According to r²SCAN, Y₆P₃Se₂S (No. 12) has an absorptive part of the interband relative permittivity at 0.5 eV of 4.6, an absorptive part of the interband relative permittivity at 0.75 eV of 1.5, an absorptive part of the interband relative permittivity at 1 eV of 6.6, an absorptive part of the interband relative permittivity at 1.25 eV of 4.1, an absorptive part of the interband relative permittivity at 1.5 eV of 2.0 and an absorptive part of the interband relative permittivity at 2 eV of 1.1.